First-principles data

According to r2SCAN ΔSCF on r2SCAN+rVV10 geometries, an S atom (bonded to 3 F, and to O of the surface) of intact adsorbed SF4 on hydroxylated monoclinic HfO2(-111), with 2.3 terminal OH and 2.3 bridging OH per nm² (coverage 0.76 per nm²) (remark: not checked against measurements; partly dissociated, with a bond stretched by over 18%; at best metastable, as a reacted form is lower; less sure, as electrons probably drifted into a level that the hole pulls down) has an EB(S 2p3/2) − EB(S 2p3/2 of S bonded to 4 F in gas-phase SF4) of -2.20 eV and a final-state component ΔE_final of the S 2p3/2 shift from S bonded to 4 F in SF4 gas of -2.10 eV.
According to all-electron r2SCAN ΔSCF on r2SCAN+rVV10 geometries, an S atom (bonded to H and C) of gaseous ethanethiol (EtSH) (isolated molecule) has an EB(S 2p3/2) − EB(S 2p3/2 of S bonded to 2 H in gas-phase H2S) of -1.02 eV.